First-principles data

HfGe2 [P6222, no. 180]
functional: the bands' velocities (r2SCAN, with PBEsol's spin-orbit correction)
plasma frequency ωp (r²SCAN, with any spin-orbit correction): 5.23 eV

Heusler MgNi2Sb
functional: the bands' velocities (r2SCAN, with PBEsol's spin-orbit correction)
plasma frequency ωp (r²SCAN, with any spin-orbit correction): 5.69 eV

Li5Tl2 [R-3m, no. 166]
functional: the bands' velocities (r2SCAN, with PBEsol's spin-orbit correction)
plasma frequency ωp (r²SCAN, with any spin-orbit correction): 5.21 eV

PaPdGa5 [P4/mmm]
functional: the bands' velocities (r2SCAN, with PBEsol's spin-orbit correction)
plasma frequency ωp (r²SCAN, with any spin-orbit correction): 3.50 eV

MnP-type PtGe, spin-orbit: if heavy
functional: the bands' velocities (r2SCAN, with PBEsol's spin-orbit correction)
plasma frequency ωp (r²SCAN, with any spin-orbit correction): 4.25 eV

NaPt5Be4 [P4/mmm, no. 123]
functional: the bands' velocities (r2SCAN, with PBEsol's spin-orbit correction)
plasma frequency ωp (r²SCAN, with any spin-orbit correction): 5.71 eV

CdPb2As2 [R-3m]
functional: the bands' velocities (r2SCAN, with PBEsol's spin-orbit correction)
plasma frequency ωp (r²SCAN, with any spin-orbit correction): 3.58 eV

W2AlB2 [P4/mbm]
functional: the bands' velocities (r2SCAN, with PBEsol's spin-orbit correction)
plasma frequency ωp (r²SCAN, with any spin-orbit correction): 4.49 eV

Sn3Te4 [R-3m, no. 166], spin-orbit: if heavy
functional: the bands' velocities (r2SCAN, with PBEsol's spin-orbit correction)
plasma frequency ωp (r²SCAN, with any spin-orbit correction): 2.82 eV

ordered TiSn1.5Si0.5 [Pmma, no. 51]
functional: the bands' velocities (r2SCAN, with PBEsol's spin-orbit correction)
plasma frequency ωp (r²SCAN, with any spin-orbit correction): 2.37 eV

antiperovskite La3PbC
functional: the bands' velocities (r2SCAN, with PBEsol's spin-orbit correction)
plasma frequency ωp (r²SCAN, with any spin-orbit correction): 2.90 eV

NaHf4N5 [Immm, no. 71]
functional: the bands' velocities (r2SCAN, with PBEsol's spin-orbit correction)
plasma frequency ωp (r²SCAN, with any spin-orbit correction): 4.50 eV